First-principles data

We ran rev-vdW-DF2 on Sn$_3$Ge$_2$C$_9$ [R3m] (under an applied pressure of 1.5 GPa) and found that its volume change is -1.316 %.
When Zr$_2$SrBaS$_6$ [P$\bar{6}$m2] (under an applied pressure of 2 GPa) is calculated with PBEsol, the volume change is -3.810 %.
We ran PBEsol on Al$_4$Ba [I4/mmm] (under an applied pressure of 4 GPa) and found that its volume change is -6.274 %.
When VO2 [I4/m] (at 5 GPa) is calculated with PBE, the volume change is -4.573 %.
We ran PBE+D3(BJ) on WMoP2I2 [P-6m2] (at 6 GPa) and found that its volume change is -6.043 %.
When RuHgP$_2$ [R3m] (under an applied pressure of 3 GPa) is calculated with r²SCAN, the volume change is -2.832 %.
When Pb$_2$Si$_4$C$_3$Ge$_3$ [P3m1] (under an applied pressure of 0.5 GPa) is calculated with rev-vdW-DF2, the volume change is -0.717 %.
When GaB$_5$N$_3$P$_3$ [P$\bar{6}$m2] (under an applied pressure of 0.5 GPa) is calculated with rev-vdW-DF2, the volume change is -1.737 %.
We ran r²SCAN on MoWO$_6$ [P4/mmm] (under an applied pressure of 5 GPa) and found that its volume change is -1.957 %.
When Ba3Zr2S4Te3 [I4mm] (at 2 GPa) is calculated with PBE, the volume change is -4.815 %.
We ran PBEsol on C11b MoSi$_2$ (under an applied pressure of 4 GPa) and found that its volume change is -1.737 %.
When GeVCSn [R3m] (under an applied pressure of 2 GPa) is calculated with rev-vdW-DF2, the volume change is -2.983 %.